Compound	System	Method	Remark	Result
amorphous Si3N4 with 4.3 F and 4.3 NH per nm²	reaction F* + MoCl5 → Cl* + MoFCl4, 1.16 nm² cell	optB88-vdW//r²SCAN+rVV10	not checked against measurements; its edge-sharing tetrahedra may be unusually reactive; one patch of a glass that a learned potential made; the slab has a lower form	adsorbed-product state energy with respect to the isolated reactants -0.20 eV; ΔE, separated reactants → separated products 0.46 eV; energy of desorption of the volatile product 0.66 eV
the reaction SiCl2OC(CH3)(CHC(CH3)(O))* → acac* + SiCl2* on Si-terminated MnP-type RhSi(011) (axes b < a < c)	acac: acetylacetonate	optB88-vdW//rev-vdW-DF2	not checked against measurements	ΔE_r (each adsorbed species calculated separately) 0.46 eV
the reaction Co(cyclo[CCHCHCHCH])* → Co* + cyclo[CCHCHCHCH]* on Co/Si-terminated CoSi(100) precovered with 15.4 Si per nm²	1.17 nm² cell	rev-vdW-DF2	this method puts whole depositions too far uphill; the surface itself rearranges; the layer rearranges into a higher form than its reference, and a lower one may exist	ΔE_r (each adsorbed species calculated separately) -0.50 eV
surface reaction Ti(CH3CH(CH2)CH3)F3(ads) → TiF3(ads) + CH3CH(CH2)CH3(ads) on Al-terminated Al3Ti(110)	-	rev-vdW-DF2	this method puts whole depositions too far uphill	ΔE_r (each adsorbed species calculated separately) 0.58 eV
the reaction SiH3SiH2* → SiH3* + SiH2* on Ru/Si-terminated CsCl-type RuSi(110)	-	rev-vdW-DF2	not checked against measurements; a bond is so stretched that an adsorbate may be little more than its pieces	ΔE_r (each adsorbed species calculated separately) 0.23 eV
CHNH* → CH* + NH* on Rh(111)	-	r²SCAN+rVV10//rev-vdW-DF2	not checked against measurements; the slab's lower magnetic state isn't used	ΔE_r (each adsorbed species calculated separately) -0.70 eV
dissociation of adsorbed CHNH into adsorbed CNH and H on Mo(111)	-	rev-vdW-DF2	not checked against measurements	ΔE_r (each adsorbed species calculated separately) -0.40 eV
bond-breaking step CF2* → CF* + F* on carbon-precovered ruthenium (0001), 3.9 C nm⁻²	1.02 nm² cell	rev-vdW-DF2	not checked against measurements; the search may have missed a lower arrangement of the layer	ΔE_r (each adsorbed species calculated separately) -0.61 eV
hydrogenated amorphous silicon carbonitride (SiCN:H) with 39% H (modelled as Si36N22C28H54)	reaction Si-N + HBr → Si-Br + H-N of one molecule with one Si-N bond, at one 1.77 Å bond picked as typical, with the attacked Si bonded to 3 N and 1 C, and the leaving N to 3 Si at angles of 118° and 122° to the bond	rev-vdW-DF2 on r²SCAN+rVV10 geometries	the same calculation in r2SCAN+rVV10 missed its lab check on reaction energies; the glass is a bond-switching model	reaction energy relative to the gas-phase molecule and the pristine glass (negative = exothermic) -0.55 eV
CH2OH* → HCHO* + H* on Al/Rh-terminated RhAl(110)	-	r²SCAN+rVV10//rev-vdW-DF2	not checked against measurements	ΔE_r (each adsorbed species calculated separately) -0.43 eV
amorphous InGaZnO4 with 6.9 OH groups per square nanometer	reaction O-H* + O-W(NtBu)2(NMe2)* → (O)2W(NtBu)2* + HNMe2 (later ligand exchange; following O-H* + W(NtBu)2(NMe2)2 → O-W(NtBu)2(NMe2)* + HNMe2; the grafted W is bonded to one O and one OH of the surface), 1.16 nm² cell	ωB97M-V//r²SCAN+rVV10	not checked against measurements; one patch of a glass that a learned potential made	reaction energy with products at infinite separation 0.28 eV; ΔE_rxn (adsorbed products, before desorption) 0.65 eV
SiH3Br* → SiH3* + Br* on Si-terminated C54-TiSi2(111) (17.6 preadsorbed Si/nm²)	1.36 nm² cell	rev-vdW-DF2	not checked against measurements; the surface itself rearranges; the layer rearranges into a lower form than its reference; the layer has a lower arrangement that the search missed; the search may have missed a lower arrangement of the layer	ΔE_r (each adsorbed species calculated separately) -1.56 eV
the reaction CF3C(O)2CHC(CF3)O* → CHC(CF3)O* + CF3C(O)O* on Cu(111)	-	rev-vdW-DF2	not checked against measurements	ΔE_r (each adsorbed species calculated separately) -0.40 eV
the reaction CH2NH* → CHNH* + H* on Si-terminated IrSi(011) (axes b < a < c)	-	RPBE//rev-vdW-DF2	not checked against measurements	ΔE_r (each adsorbed species calculated separately) -0.18 eV
bare tungsten(110)	reaction MoO2Cl2 → MoOCl2* + O* at a full inhibitor layer of acetic acid (bound by AcOH → C2H3O2* + ½ H2; 7.4 per nm²), 1.48 nm² cell	optB88-vdW//r²SCAN+rVV10	not checked against measurements; the inhibitors move aside, over an unknown barrier	adsorbed-product state energy with respect to the isolated reactants 0.70 eV
O-terminated TiN(111) with 1 ML O on the sites of the next N layer and H on 1/3 of the O atoms	reaction O-H* + Hf(NMe2)4 → O-Hf(NMe2)3* + HNMe2 (with further changes of bonds; Hf(NMe2)4 = tetrakis(dimethylamido)hafnium), 0.93 nm² cell	r²SCAN+rVV10	not checked against measurements; other bonds change too; the gaseous product is hardly bound there	adsorbed-product state energy with respect to the isolated reactants -3.06 eV